DFT results

formula & case & method & remark & result \\
\hline
amorphous In-Zn oxide (In:Zn = 1:3) & In atom (with a share of the trapped electrons; neighbours O at 2.15, 2.15, 2.23 and 2.34 Å; nearest metal Zn at 2.70 Å; 2.08 Å from the defect) at an O vacancy (charge 0; the missing O was bonded to 2 In and 1 Zn; nearest metals Zn at 1.2 Å, In at 1.9 Å, In at 2.1 Å, Zn at 3.2 Å and Zn at 3.4 Å) & HSE06 ΔSCF on r²SCAN geometries & not checked against measurements; a learned potential made the glass & core-level In 3d binding-energy shift (relative to its element's mean in the defect-free film) -0.22 eV \\
a-Al$_2$O$_3$/a-InGaZnO$_4$ stack & In atom (bonded to 5 O at 2.07 to 2.19 Å; 2.7 Å from the defect's centre; 6.1 Å into the amorphous InGaZnO4 from the interface) at an O vacancy with added 2 H (charge +4; 6.3 Å into the amorphous InGaZnO4 from the interface) in a stack & HSE06 ΔSCF & atoms' shifts narrowly missed their lab check; one small model of the interface; includes a wider rearrangement of the stack; an unsure alignment; the passivant doesn't stay bonded at the defect & core-level In 3d binding-energy shift (relative to the same atom without the defect) 0.73 eV \\
a-In-Zn-O (cation ratio In:Zn = 1:2) & metal with a share of the trapped electrons at an O vacancy (charge 0) & r²SCAN ΔSCF & not checked against measurements; a learned potential made the glass; some sites may ionize in a larger cell; some sites aren't minima in HSE06; some sites include a lasting rearrangement of the glass & core-level In 3d binding-energy shift (relative to its element's mean in the defect-free film, mean over 21 sites where that is In) -0.20 eV; core-level In 3d binding-energy shift (relative to its element's mean in the defect-free film, lowest of 21 sites where that is In) -0.64 eV; core-level In 3d binding-energy shift (relative to its element's mean in the defect-free film, highest of 21 sites where that is In) 0.26 eV; scatter (1σ) of the core-level In 3d binding-energy shift (over 21 sites where that is In) 0.27 eV; core-level In 3d binding-energy shift (relative to its element's mean in the defect-free film, mean over the 6 sites where it's bonded to 3 O) -0.08 eV; core-level In 3d binding-energy shift (relative to its element's mean in the defect-free film, mean over the 10 sites where it's bonded to 4 O) -0.18 eV \\
amorphous In-Ga-Zn oxide (In:Ga:Zn = 10:1:1) & In atom (with a share of the trapped electrons; neighbours O at 2.11, 2.14, 2.26 and 2.27 Å; nearest metal In at 3.11 Å; 1.75 Å from the defect) at an O vacancy with one H 3.1 Å away (charge -1; as H on metal; the missing O was bonded to 4 In; the metals nearest to the vacant site are In at 1.7 Å, In at 1.9 Å, In at 2.2 Å, In at 3.1 Å and In at 3.7 Å) & r²SCAN ΔSCF & not checked against measurements; a learned potential made the glass; it may ionize in a larger cell; metals trap two of the electrons, and in HSE06 such forms are almost never as stable as charge +1; without the cell's charged background, about 0.2 eV higher per unit of positive charge & core-level In 3d binding-energy shift (relative to its element's mean in the defect-free film) -0.64 eV \\
amorphous In$_2$O$_3$ (a-In$_2$O$_3$) & In atom (with a share of the trapped electrons; neighbours O at 2.14, 2.18, 2.19 and 2.24 Å; nearest metal In at 3.04 Å; 4.88 Å from the defect) at interstitial H (charge -1; as a hydroxyl; nearest metals In at 2.3 Å, In at 2.7 Å, In at 2.7 Å, In at 2.8 Å and In at 3.1 Å) & LAK ΔSCF on r²SCAN geometries & not checked against measurements; a learned potential made the glass; it may ionize in a larger cell; metals trap two of the electrons, and in HSE06 such forms are almost never as stable as charge +1; includes a lasting rearrangement of the glass; without the cell's charged background, about 0.2 eV higher per unit of positive charge & core-level In 3d binding-energy shift (relative to its element's mean in the defect-free film) -0.41 eV \\
beta-gallium oxide & indium–vacancy defect pair (In$_{\mathrm{Ga}}$–Va$_{\mathrm{Ga}}$), charge -3, on the Ga site with 4 O at 1.84 to 1.87 Å, the Ga site with 4 O at 1.84 to 1.87 Å, the Ga site with 4 O at 1.84 to 1.87 Å and the Ga site with 6 O at 1.94 to 2.08 Å, atom: In with 6 O at 2.08 to 2.24 Å, part of the defect & r²SCAN ΔSCF & such values missed their lab check, which had only other elements & core-level In 3d binding-energy shift (relative to In on Ga's site at charge 0) -0.65 eV; initial-state part of the In 3d shift (relative to In on Ga's site at charge 0) -0.65 eV; final-state (screening) part of the In 3d shift (relative to In on Ga's site at charge 0) 0.00 eV \\
amorphous indium gallium zinc oxide with an atomic ratio of In:Ga:Zn = 3:2:1 & In atom (neighbours O at 2.08, 2.11, 2.13 and 2.18 Å; H at 1.84 Å; nearest metal Zn at 3.27 Å; 1.84 Å from the defect) at an O vacancy holding one H (charge -1; as H on metal; the missing O was bonded to 4 In; nearest metals In at 1.9 Å, In at 2.1 Å, In at 2.4 Å, In at 2.9 Å and Ga at 3.5 Å) & HSE06 ΔSCF on r²SCAN geometries & not checked against measurements; a learned potential made the glass; it may ionize in a larger cell; metals trap two of the electrons, and in HSE06 such forms are almost never as stable as charge +1; without the cell's charged background, about 0.2 eV higher per unit of positive charge & core-level In 3d binding-energy shift (relative to its element's mean in the defect-free film) -0.13 eV \\
amorphous SiO2 on amorphous InGaZnO4 (model 2) & In atom (bonded to 5 O at 2.08 to 2.17 Å; 5.2 Å from the defect's centre; 1.2 Å into the amorphous InGaZnO4 from the interface) at an O vacancy with added H (charge +3; 2.4 Å into the amorphous InGaZnO4 from the interface) in a stack & HSE06 ΔSCF & atoms' shifts narrowly missed their lab check; one small model of the interface; includes a wider rearrangement of the stack; an unsure alignment; atoms move off their sites; the passivant doesn't stay bonded at the defect & core-level In 3d binding-energy shift (relative to the mean line inside the amorphous InGaZnO4 without the defect) 0.54 eV \\
amorphous indium gallium zinc oxide with an atomic ratio of In:Ga:Zn = 2:1:3 & In atom (neighbours O at 2.11, 2.14, 2.18, 2.18, 2.43 and 2.58 Å; nearest metal Zn at 3.20 Å; 2.19 Å from the defect) at an O vacancy (charge +2; the missing O was bonded to 3 In and 1 Zn; nearest metals In at 2.2 Å, Zn at 2.4 Å, In at 2.4 Å, In at 2.5 Å and Zn at 2.8 Å) & HSE06 ΔSCF on r²SCAN geometries & not checked against measurements; a learned potential made the glass; without the cell's charged background, about 0.2 eV higher per unit of positive charge & core-level In 3d binding-energy shift (relative to its element's mean in the defect-free film) 0.63 eV \\
ZB indium phosphide & substitutional beryllium on the indium site, charge -1, atom: In with 4 P at 2.56 to 2.58 Å, 4.1 Å from the defect & PBEsol ΔSCF on r²SCAN geometries & such values missed their lab check, which had only other elements; one k-point can split like atoms by about 0.3 eV & core-level In 3d binding-energy shift (relative to the perfect crystal) -0.26 eV \\
low-density a-InGaZnO$_4$ model with ρ = 4.75 g·cm⁻³ & nearest metal to an H on metal at an O vacancy holding two H (charge 0) & LAK ΔSCF on r²SCAN geometries & not checked against measurements; a learned potential made the glass; some sites include a lasting rearrangement of the glass & core-level In 3d binding-energy shift (relative to its element's mean in the defect-free film, highest of 6 sites where that is In) 0.35 eV; scatter (1σ) of the core-level In 3d binding-energy shift (over 6 sites where that is In) 0.18 eV; core-level Zn 2p binding-energy shift (relative to its element's mean in the defect-free film, mean over 6 sites where that is Zn) 0.09 eV; core-level Zn 2p binding-energy shift (relative to its element's mean in the defect-free film, lowest of 6 sites where that is Zn) -0.54 eV; core-level Zn 2p binding-energy shift (relative to its element's mean in the defect-free film, highest of 6 sites where that is Zn) 0.46 eV; scatter (1σ) of the core-level Zn 2p binding-energy shift (over 6 sites where that is Zn) 0.38 eV \\
amorphous indium gallium zinc oxide with an atomic ratio of In:Ga:Zn = 1:4:1 & In atom (neighbours O at 2.03, 2.12, 2.12, 2.25 and 2.31 Å; nearest metal Ga at 2.99 Å; 2.46 Å from the defect) at an O vacancy (charge +2; the missing O was bonded to 3 In and 1 Ga; nearest metals In at 2.4 Å, In at 2.5 Å, In at 2.5 Å, Ga at 2.5 Å and Ga at 3.2 Å) & HSE06 ΔSCF on r²SCAN geometries & not checked against measurements; a learned potential made the glass; includes a lasting rearrangement of the glass; without the cell's charged background, about 0.2 eV higher per unit of positive charge & core-level In 3d binding-energy shift (relative to its element's mean in the defect-free film) 0.20 eV \\